| Crystal | Symmetry | System | Theory | Remark | Result |
|---|---|---|---|---|---|
| anti-rutile Ti₂N | - | - | rev-vdW-DF2 | - | electronic DOS in a window of about ±0.4 eV centered on the Fermi energy 0.518 states/eV per atom |
| SrCu₂GeS₄ | No. 154 | neutral hydrogen at an interstitial site (Hᵢ), cell size N_atoms = 24 | DFT-r2SCAN | - | largest atomic shift in the host crystal 1.018 Å |
| Ta₂NbSi₂ | No. 127 | niobium-site tungsten (WNb), on 1 of 6 sublattice sites | DFT-PBEsol | - | electronic DOS in a window of about ±0.4 eV centered on the Fermi energy 0.559 states/eV per atom |
| Sr₂NbO₄ | No. 139 | - | DFT-r2SCAN | - | cell length a 4.021 Å; c-axis lattice parameter 12.64 Å; density ρ 5.399 g cm⁻³; mean NN distance 2.142 Å; separation of the closest pair of atoms 2.011 Å |
| CaSn2Te3 | P-3m1 | (11-20) surface, 11.1 Å film | DFT-HSE06 | - | surface energy per unit area 0.4 J/m² |
| Ta2O5 | Pmmn | In substituting for Ta, 25% In | DFT-PBEsol | - | cell length a 3.850 Å; cell length b 13.40 Å; c-axis lattice parameter 3.889 Å; mean dopant–neighbour distance over the 6 closest atoms 2.205 Å; ΔV_atom/V_atom 3.823 % |
| CsCaHClF | No. 47 | - | RPA@r2SCAN | doubtful: the cell and its end members may not have kept one structure | formation energy referenced to the P4/mmm phases of CsCaHF₂ and CsCaHCl₂ 51.24 meV atom⁻¹ |
| In₄Al₄As₅PSb₂ | No. 1 | - | SevenNet-l3i5+D3(BJ) (machine-learned potential) | - | modulus of rigidity (Hill average) 22.78 GPa; Young's modulus E in the Hill approximation 60.50 GPa; maximum zone-centre phonon frequency ω_max of the modelled cell 413.6 cm^-1; formation energy referenced to the Cm phases of In₂Al₂P₃Sb and In₂Al₂As₃Sb -1.357 meV atom⁻¹; polycrystalline Poisson's ratio ν (Hill average) 0.328; Vickers hardness (empirical model) 3.440 GPa |
| OsTlO₃ | No. 148 | - | DFT-PBEsol | without LO-TO splitting | ω_max(Γ) 643 cm^-1 |
| SrAuSi | P-6m2 | Pb substituting for Si, 1 in 8 | DFT-PBEsol | - | electronic DOS in a window of about ±0.4 eV centered on the Fermi energy 0.549 states/eV per atom |
| BiMoN₃ | No. 15 | - | DFT-PBEsol | - | volume per atom 16 Å3/atom |
| BaIrIn₂ | No. 63 | (110) slab, t_film = 12.3 Å | r2SCAN+D3(BJ)-ATM | doubtful | electronic DOS in a window of about ±0.2 eV centered on the Fermi energy 0.680 states/eV per atom |
| Sn₂Se₃ | No. 164 | nanosheet, 2L | HSE12s | - | work function 5.1 eV |
| Co2HfSi2 | I4/mmm | Ir substituting for Hf, 20% Ir | HISS | - | electronic DOS in a window of about ±0.4 eV centered on the Fermi energy 0.274 states/eV per atom |
| SrLa₂SnO₆ | No. 14 | (001) slab, t_film = 6.0 Å | DFT-PBEsol | - | surface energy per unit area 0.7 J/m² |
| Ag₂HgSnS₂Se₂ | No. 42 | - | DFT-r2SCAN | - | calculated E_gap (HOMO-LUMO) 0.038 eV |
| Cr2Ir | Fd-3m | neutral Cr vacancy, 24-atom cell | DFT-PBEsol | - | electronic DOS in a window of about ±0.4 eV centered on the Fermi energy 0.859 states/eV per atom |
| CoPd₄Al₅ | No. 123 | - | MACE-MPA-0 (machine-learned potential) | - | bulk modulus B 160 GPa |
| IrSn₂ | No. 225 | tin-site antimony (SbSn), on 1 of 16 sublattice sites | DFT-HSE06 | - | electronic DOS in a window of about ±0.4 eV centered on the Fermi energy 0.334 states/eV per atom |
| Mg₂Pd₂Ga₃ | No. 12 | - | DFT-HSE06 | - | electronic DOS in a window of about ±0.2 eV centered on the Fermi energy 0.226 states/eV per atom |
| Zr₂V₃Ir | No. 194 | neutral vacant zirconium site (Va_Zr), cell size N_atoms = 36 | r2SCAN+D3(BJ) | - | electronic DOS in a window of about ±0.4 eV centered on the Fermi energy 1.074 states/eV per atom |
| hexagonal Pt₂Si | - | - | DFT-r2SCAN | doubtful | electronic DOS in a window of about ±0.4 eV centered on the Fermi energy 0.221 states/eV per atom |
| La₄Pt₃Au | No. 25 | neutral vacant lanthanum site (VLa) (next to 2 Au and 5 Pt), cell size N_atoms = 32 | WC | - | electronic DOS in a window of about ±0.4 eV centered on the Fermi energy 0.747 states/eV per atom |
| TiPdAl | No. 194 | - | EAM (force field) | - | bulk modulus B 93 GPa |
| Ni₃AgSn₃ | No. 8 | - | WC | doubtful: it includes the strain energy of another functional's geometry | E_form -0.1 eV/atom |
| B2 TiRu | - | titanium-site niobium (NbTi), on 1 of 16 sublattice sites | DFT-r2SCAN | - | electronic DOS in a window of about ±0.4 eV centered on the Fermi energy 0.303 states/eV per atom |
| SnSi₃C₂Ge₂ | No. 6 | neutral antisite tin on the silicon sublattice (SnSi) (site 5 of 6), cell size N_atoms = 32 | HSEsol | - | electronic DOS in a window of about ±0.4 eV centered on the Fermi energy 0.049 states/eV per atom |
| ZrSeTe | No. 186 | nanosheet, number of layers: 1 | mBEEF | - | IP 5.2 eV |
| La₃CuSiS₇ | No. 173 | silicon-site bismuth (BiSi), on 1 of 4 sublattice sites | vdW-DF-cx | - | total spin moment ms of the cell 0.959 μ_B; highest spin magnetic moment among all atomic sites 0.178 μ_B |
| Mn₂ZnC | No. 160 | (11-20) slab, t_film = 4.2 Å | DFT-HSE06 | doubtful | work function 3.9 eV |
| HfNb₂C₃ | No. 164 | niobium-site tungsten (WNb), on 1 of 8 sublattice sites | DFT-PBEsol | - | electronic DOS in a window of about ±0.4 eV centered on the Fermi energy 0.321 states/eV per atom |
| CoSnF₆ | No. 148 | (10-10) slab, t_film = 7.6 Å | HSE12 | doubtful: it includes the strain energy of another functional's geometry | surface energy per unit area 0.8 J/m² |